First-principles data

## a-HfO2 surface, F surface density 6.7 nm⁻², reaction Hf* + F* + H(Me2amd)(g) → Hf(Me2amd)* + HF(g) (Me2amd = N,N'-dimethylacetamidinate) at a top Hf atom (originally bonded to 5 F and 1 O), 1.19 nm² cell
ωB97M-V//r2SCAN+rVV10 results
remark: not checked against measurements; one patch of a glass that a learned potential made; the surface is metastable, as it has a lower form
ligand uptake energy (negative = exothermic): -0.06 eV